We ran r2SCAN on ordered PdSe0.875S0.125 (#1) (at p = 3 GPa) and found that its calculated band gap E_g is 0.00 eV. We ran PBEsol on CoYGe (#194) (remark: without LO-TO splitting) and found that its highest-frequency Γ mode without LO–TO splitting is 251 cm-1. We ran r2SCAN on CuPd2Zr (#139) (-3% (110) biaxial strain) and found that its a-axis lattice constant is 3.979 Å, its c-axis lattice parameter is 7.599 Å, its density is 10.16 g/cm3, its mean nearest-neighbour distance is 2.731 Å, its shortest bond length from Zr to its first coordination sphere is 2.731 Å and its longest center-to-vertex distance in the Zr coordination polyhedron is 2.893 Å. We ran PBEsol+DMFT on CoLiRbSe2 (#119) (at the lattice parameters of RbLiCdSe2) and found that its largest screened d-shell local moment in the paramagnetic phase is 2.234 μ_B and its largest instantaneous d-electron local moment is 2.335 μ_B.